Simulation summary

When VTi$_5$C$_2$ in Pm is calculated with PET-OMat-S (machine-learned potential) (remark: without LO-TO splitting), the top zone-centre optical mode is 681 cm-1. We ran HSE06 on Mo$_3$WS$_6$Se$_2$ in Imm2 (+5.4% shear strain between [001] and [100]) and found that its theoretical lowest direct bandgap is 1.464 eV. We ran HSE06 on Zr5Ru4In in P4/mmm (+2.4% uniaxial strain along [100]) and found that its theoretical electronic band gap is 0.00 eV. We ran CHGNet 0.3.0 (machine-learned potential) on V$_2$Sr$_3$O$_8$ in R$\bar{3}$m (-1.5% biaxial strain in the (0001) plane) and found that its total energy per atom referenced to zero strain is 2.143 meV per atom and its average in-plane stress (tensile positive) is -1.542 GPa. When Nb$_9$Ta in P4/mmm is calculated with LDA, the density of states N(E) averaged over approximately E$_F$ ± 0.2 eV is 1.599 states/eV per atom. We ran HSE06+BSE on LaBa$_2$SbO$_6$ in Fm$\bar{3}$m (remark: doubtful) and found that its binding energy of the lowest Q = 0 exciton is 0.821 eV and its n(589 nm) with excitonic effects is 2.072. We ran PBEsol on In$_4$NiPd in P4/mmm and found that its ΔE$_f$ is -0.28 eV per atom. When KCO$_2$H in Cmcm (+2% biaxial strain in the (100) plane) is calculated with r2SCAN, the volume is 14.0 Å³ per atom.